Simulation summary

formula, symmetry, system, functional, remark, result
phosphosilicate glass with one P to eight Si (modelled as Si32P4O74), -, "reaction P-O + H2S → P-SH + H-O of one molecule with one P-O bond, at one 1.58 Å bond picked as typical, with the attacked P bonded to 4 O, and the leaving O to 2 P at an angle of 132° to the bond", r2SCAN+rVV10, the glass is a bond-switching model, ZPE correction to the energy of the unreacted molecule next to the bond (relative to the free gas and bare glass) 0.10 eV; ZPVE contribution to the reaction energy ΔEr (w.r.t. the gas-phase reactant and guest-free glass) 0.18 eV
reaction Ru(chd)(CO)3* → Ru(CO)3* + chd* on Ru(10-15) precovered with 11.8 H per nm², -, "1.69 nm² cell, chd: 1,3-cyclohexadiene", RPBE//rev-vdW-DF2, DFT didn't follow the whole path, saddle-point energy with respect to the gaseous reactant 1.65 eV
bare GaN(10-10) surface, -, "surface Ga atom (bonded to 3 N, and to O of the adsorbate; level with the adsorbate-free surface's top heavy atom) beside intact adsorbed HCOOH, surface coverage 1.01 nm⁻²", HSE06 ΔSCF on r2SCAN+rVV10 geometries, "its lab check passed, but had no case like this; its calibration, in a metal, may not carry over; at best metastable, as a reacted form is lower", "Ga 2p3/2 core-level binding energy (CLBE, from the surface's pre-adsorption vacuum level, aligned to one measured peak) 1121.93 eV"
the gas-phase dissociative electron attachment e⁻ + Si(OMe)3(dmae) → Si(OMe)3 + dmae⁻, -, dmae: 2-dimethylaminoethoxo, ωB97M-V//ωB97X-D3(BJ), not checked against measurements, thermodynamic energy threshold E_thr at 0 K 3.68 eV
a-Ga-Zn-O (cation ratio Ga:Zn = 2:1), -, "Ga atom (with a share of the trapped electrons; neighbours O at 1.87, 1.97 and 1.98 Å; nearest metal Zn at 2.60 Å; 1.54 Å from the defect) at an O vacancy with one H 2.0 Å away (charge -1; as H on metal; the missing O was bonded to 2 Ga and 2 Zn; the metals nearest to the vacant site are Ga at 1.5 Å, Zn at 1.6 Å, Ga at 2.0 Å, Zn at 2.7 Å and Zn at 2.8 Å)", r2SCAN meta-GGA, "not checked against measurements; a learned potential made the glass; metals trap two of the electrons; without the cell's charged background, about 0.2 eV higher per unit of positive charge; with the core hole its sign may differ", initial-state Ga 1s core-level binding energy shift relative to the Ga average in the defect-free film -0.35 eV; initial-state gallium 1s core-electron binding energy minus that of the same atom without the defect -0.25 eV
the reaction TiCpCl3(g) + 7/4 N2H4(g) → TiN(s) + CpH(g) + 3/4 N2(g) + 3 HCl(g) + NH3(g), -, -, r2SCAN+rVV10//rev-vdW-DF2, "this method missed its lab check, putting depositions too far uphill", electronic contribution to the reaction energy 0.02 eV; Gibbs free energy change at 200 °C for gaseous reactants and products each at 1 bar -2.35 eV; Gibbs free energy change at 300 °C for gaseous reactants and products each at 1 bar -2.75 eV; Gibbs free energy change at 400 °C for gaseous reactants and products each at 1 bar -3.14 eV
a single Zr adatom at a close-packed step of Mo(110), -, -, transition-state theory on r2SCAN+rVV10, this method missed its lab check on barriers; the slab's magnetism may be an artefact, hop frequency per pathway for crossing the descending step at 25 °C 4.6e-13 s⁻¹; hop frequency per pathway for crossing the descending step at 100 °C 4.5e-08 s⁻¹; hop frequency per pathway for crossing the descending step at 250 °C 0.022 s⁻¹; hop frequency per pathway for crossing the descending step at 400 °C 30 s⁻¹
tungsten monocarbide, P-6m2, Bi dopant on a C site (Bi_C), r2SCAN meta-GGA, not checked against measurements, "Bi impurity formation energy, referenced to bulk Bi and diamond 11.84 eV"
the reaction Ni(CH2CHCH2)2* → Ni(CH2CHCH2)* + CH2CHCH2* on Al/Ni-terminated NiAl(110) precovered with 22.4 Ni per nm², -, 0.94 nm² cell, optB88-vdW//rev-vdW-DF2, "the same calculation in rev-vdW-DF2 missed its lab check on clean surfaces' barriers; the barrier may be too high, as the path starts above the reactants' lowest state; the saddle has no imaginary mode on a rigid slab; the surface itself rearranges; the layer rearranges into a higher form than its reference, and a lower one may exist; the saddle is mainly another motion than the bond's breaking; it binds differently on the clean surface", "ΔΔE_TS (covered − clean, each vs. gas phase) -2.12 eV"
the reaction H2* + O* → OH* + H* on Si-terminated Mo3Si(110) precovered with 14.8 Si per nm², -, 1.35 nm² cell, r2SCAN+rVV10//rev-vdW-DF2, not checked against measurements; the surface itself rearranges; the layer has a lower arrangement that the search missed, ΔrE for separately adsorbed species 0.62 eV
aluminium nitride, -, "Ca–vacancy defect pair (Ca_Al–V_Al), net magnetization 2 μB (q = -2), 1 μB (q = -3), metastable geometry for q = -2", HISS, the pair isn't bound at some charges, mass-weighted displacement ΔQ between charge states -2 and -3 1.31 amu^½ Å; peak atomic displacement for the -2/-3 charge-state pair 0.12 Å
near-interfacial H_i defect in a heterostructure of HfO2/SiO2 on Si0.75Ge0.25(001) epitaxially strained to Si, -, "1.4 Å into the amorphous SiO2 from interface 4, the lower (001) face of Si0.75Ge0.25 against SiO2, bonded to 1 Si at charge +1, bonded to 1 Si at charge -1", HISS, one site in one model; its rebonding leaves an atom further out short of a bond; the same calculation in HSE06 missed its lab check, effective Hubbard correlation energy U of the defect at charge 0 0.72 eV